First-principles data

When the Li interstitial (Li$_{\mathrm{i}}$) in beta-Si$_3$N$_4$ (Δμ$_i$ = 0 for all elements, relative to the elemental phases) is calculated with HSE (remark: a lower state may be missing; not checked against measurements), the formation energy for E$_F$ in the middle of the band gap is 0.01 eV, the energetically most favorable charge state, Fermi level halfway between VBM and CBM is 1 e and the defect formation energy ΔH$_D$,q (q = +1, E$_F$ = E$_V$) is -2.87 eV. When a Sc atom occupying a Hf lattice site (ScHf) in 1T-HfS$_2$ (P$\bar{3}$m1) (Δμ$_i$ = 0 for all elements, relative to the elemental phases) is calculated with rev-vdW-DF2 with HSE06 band edges (remark: not checked against measurements), the formation energy for E$_F$ in the middle of the band gap is -0.06 eV and the energetically most favorable charge state, Fermi level halfway between VBM and CBM is -1 e. When a Mg atom occupying a Hf lattice site (MgHf) in t-HfO$_2$ (Δμ$_i$ = 0 for all elements, relative to the elemental phases) is calculated with r2SCAN with HSE06 band edges (remark: not checked against measurements), the formation energy for E$_F$ in the middle of the band gap is 3.45 eV and the energetically most favorable charge state, Fermi level halfway between VBM and CBM is -2 e. We ran HSE on a Pb atom occupying a Ge lattice site (PbGe) in tetragonal GeO$_2$ (Δμ$_i$ = 0 for all elements, relative to the elemental phases) (remark: not checked against measurements) and found that its formation energy for E$_F$ in the middle of the band gap is 4.20 eV, its energetically most favorable charge state, Fermi level halfway between VBM and CBM is 0.00 e and its defect formation energy ΔH$_D$,q (q = 0, E$_F$ = E$_V$) is 4.20 eV. We ran HSE on the O interstitial (O$_{\mathrm{i}}$) in rhombohedral GeTe (Δμ$_i$ = 0 for all elements, relative to the elemental phases) (remark: a lower state may be missing; not checked against measurements) and found that its formation energy for E$_F$ in the middle of the band gap is -0.97 eV, its energetically most favorable charge state, Fermi level halfway between VBM and CBM is -2 e, its defect formation energy ΔH$_D$,q (q = 0, E$_F$ = E$_V$) is -0.43 eV and its defect formation energy ΔH$_D$,q (q = -2, E$_F$ = E$_V$) is -0.26 eV. When the Pd interstitial (Pd$_{\mathrm{i}}$) in ZrO$_2$ (P4$_2$/nmc) (Δμ$_i$ = 0 for all elements, relative to the elemental phases) is calculated with r2SCAN with HSE06 band edges (remark: a lower state may be missing; not checked against measurements), the formation energy for E$_F$ in the middle of the band gap is 4.88 eV and the energetically most favorable charge state, Fermi level halfway between VBM and CBM is 2 e. We ran r2SCAN with HSE06 band edges on a C atom occupying a Zn lattice site (CZn) in ZnO (Δμ$_i$ = 0 for all elements, relative to the elemental phases) (remark: not checked against measurements) and found that its formation energy for E$_F$ in the middle of the band gap is 2.42 eV and its energetically most favorable charge state, Fermi level halfway between VBM and CBM is 2 e. When a Si substitutional (SiTe) in trigonal Te (Δμ$_i$ = 0 for all elements, relative to the elemental phases) is calculated with rev-vdW-DF2 with HSE06 band edges (remark: an unsure finite-size correction; not checked against measurements), the formation energy for E$_F$ in the middle of the band gap is 0.97 eV and the energetically most favorable charge state, Fermi level halfway between VBM and CBM is -2 e. When interstitial H in γ-InSe (R3m) (with the pure elements as reservoirs) is calculated with HSE (remark: a lower state may be missing; not checked against measurements), the formation energy for E$_F$ in the middle of the band gap is 0.97 eV, the energetically most favorable charge state, Fermi level halfway between VBM and CBM is 1 e, the defect formation energy ΔH$_D$,q (q = +1, E$_F$ = E$_V$) is 0.40 eV and the defect formation energy ΔH$_D$,q (q = -1, E$_F$ = E$_V$) is 2.03 eV. We ran rev-vdW-DF2 with HSE06 band edges on interstitial Co in 3R-MoS2 (R3m) (with the pure elements as reservoirs) (remark: a lower state may be missing; not checked against measurements) and found that its formation energy for E$_F$ in the middle of the band gap is 1.03 eV and its energetically most favorable charge state, Fermi level halfway between VBM and CBM is -1 e. When a Cl atom occupying a Te lattice site (ClTe) in 2H-MoTe$_2$ (Δμ$_i$ = 0 for all elements, relative to the elemental phases) is calculated with rev-vdW-DF2 with HSE06 band edges (remark: not checked against measurements), the formation energy for E$_F$ in the middle of the band gap is -0.28 eV and the energetically most favorable charge state, Fermi level halfway between VBM and CBM is 1 e. When interstitial C in GeSi3 (P-4m2) (an ordered alloy, with the pure elements as reservoirs) is calculated with r2SCAN with HSE06 band edges (remark: a lower state may be missing; not checked against measurements), the formation energy for E$_F$ in the middle of the band gap is 3.39 eV and the energetically most favorable charge state, Fermi level halfway between VBM and CBM is 0.00 e. We ran HSE on an Er atom occupying a Si lattice site (ErSi) in sinoite (Si$_2$ON$_2$) (Δμ$_i$ = 0 for all elements, relative to the elemental phases) (remark: the guest's 4f shell is frozen; not checked against measurements) and found that its formation energy for E$_F$ in the middle of the band gap is 1.38 eV, its energetically most favorable charge state, Fermi level halfway between VBM and CBM is -1 e, its defect formation energy ΔH$_D$,q (q = +3, E$_F$ = E$_V$) is 1.85 eV, its defect formation energy ΔH$_D$,q (q = 0, E$_F$ = E$_V$) is 3.72 eV and its defect formation energy ΔH$_D$,q (q = -1, E$_F$ = E$_V$) is 4.68 eV. When Mo on Ta's site in B-Ta2O5 (C2/c) (with the pure elements as reservoirs) is calculated with HSE (remark: a hybrid suits this metal reservoir poorly; not checked against measurements), the formation energy for E$_F$ in the middle of the band gap is 3.49 eV, the energetically most favorable charge state, Fermi level halfway between VBM and CBM is 1 e, the defect formation energy ΔH$_D$,q (q = +1, E$_F$ = E$_V$) is 1.11 eV, the defect formation energy ΔH$_D$,q (q = 0, E$_F$ = E$_V$) is 3.98 eV, the defect formation energy ΔH$_D$,q (q = -1, E$_F$ = E$_V$) is 7.41 eV and the defect formation energy ΔH$_D$,q (q = -2, E$_F$ = E$_V$) is 11.05 eV. When Li on In's site in zinc-blende InAs (F-43m) (with the pure elements as reservoirs) is calculated with HSE (remark: not checked against measurements), the formation energy for E$_F$ in the middle of the band gap is 1.45 eV, the energetically most favorable charge state, Fermi level halfway between VBM and CBM is -2 e and the defect formation energy ΔH$_D$,q (q = -2, E$_F$ = E$_V$) is 1.87 eV. When the O interstitial (O$_{\mathrm{i}}$) in zinc-blende SiC (Δμ$_i$ = 0 for all elements, relative to the elemental phases) is calculated with HSE (remark: a lower state may be missing; not checked against measurements), the formation energy for E$_F$ in the middle of the band gap is 1.30 eV, the energetically most favorable charge state, Fermi level halfway between VBM and CBM is 0.00 e and the defect formation energy ΔH$_D$,q (q = 0, E$_F$ = E$_V$) is 1.30 eV. We ran rev-vdW-DF2 with HSE06 band edges on an Al substitutional (AlC) in C (Fd$\bar{3}$m) (Δμ$_i$ = 0 for all elements, relative to the elemental phases) (remark: not converged with the cell's size; not checked against measurements) and found that its formation energy for E$_F$ in the middle of the band gap is 6.43 eV and its energetically most favorable charge state, Fermi level halfway between VBM and CBM is -1 e. We ran rev-vdW-DF2 with HSE06 band edges on the C interstitial (C$_{\mathrm{i}}$) in AlAs (Δμ$_i$ = 0 for all elements, relative to the elemental phases) (remark: a lower state may be missing; not checked against measurements) and found that its formation energy for E$_F$ in the middle of the band gap is 4.50 eV and its energetically most favorable charge state, Fermi level halfway between VBM and CBM is 0.00 e. When I on As's site in zinc-blende GaAs (F-43m) (with the pure elements as reservoirs) is calculated with rev-vdW-DF2 with HSE06 band edges (remark: not converged with the cell's size; not checked against measurements), the formation energy for E$_F$ in the middle of the band gap is 1.74 eV and the energetically most favorable charge state, Fermi level halfway between VBM and CBM is 2 e. When As on Al's site in MgAl2O4 spinel (Fd-3m) (with the pure elements as reservoirs) is calculated with HSE (remark: not checked against measurements), the formation energy for E$_F$ in the middle of the band gap is 7.25 eV, the energetically most favorable charge state, Fermi level halfway between VBM and CBM is 2 e, the defect formation energy ΔH$_D$,q (q = +2, E$_F$ = E$_V$) is 0.06 eV, the defect formation energy ΔH$_D$,q (q = 0, E$_F$ = E$_V$) is 7.42 eV, the defect formation energy ΔH$_D$,q (q = -2, E$_F$ = E$_V$) is 19.48 eV and the defect formation energy ΔH$_D$,q (q = -4, E$_F$ = E$_V$) is 32.84 eV. We ran r2SCAN with HSE06 band edges on a Mo atom occupying an Y lattice site (MoY) in rhombohedral YOF (Δμ$_i$ = 0 for all elements, relative to the elemental phases) (remark: not checked against measurements) and found that its formation energy for E$_F$ in the middle of the band gap is 6.48 eV and its energetically most favorable charge state, Fermi level halfway between VBM and CBM is 1 e. We ran r2SCAN with HSE06 band edges on a N atom occupying an O lattice site (NO) in LiNbO3-type LiTaO$_3$ (best-case growth conditions for incorporation, μ_N = -1.03 eV and μ_O = -3.8 eV with the elemental standard states as zero) (remark: not checked against measurements) and found that its formation energy for E$_F$ in the middle of the band gap is 2.02 eV. When the Mo interstitial (Mo$_{\mathrm{i}}$) in B-Nb$_2$O$_5$ (Δμ$_i$ = 0 for all elements, relative to the elemental phases) is calculated with r2SCAN with HSE06 band edges (remark: a lower state may be missing; an unsure finite-size correction; not checked against measurements), the formation energy for E$_F$ in the middle of the band gap is -4.14 eV and the energetically most favorable charge state, Fermi level halfway between VBM and CBM is 6 e. When an As atom occupying an Al lattice site (AsAl) in AlSb (Δμ$_i$ = 0 for all elements, relative to the elemental phases) is calculated with HSE (remark: not checked against measurements), the formation energy for E$_F$ in the middle of the band gap is 1.89 eV, the energetically most favorable charge state, Fermi level halfway between VBM and CBM is 0.00 e, the defect formation energy ΔH$_D$,q (q = +2, E$_F$ = E$_V$) is 1.02 eV, the defect formation energy ΔH$_D$,q (q = +1, E$_F$ = E$_V$) is 1.24 eV and the defect formation energy ΔH$_D$,q (q = 0, E$_F$ = E$_V$) is 1.89 eV.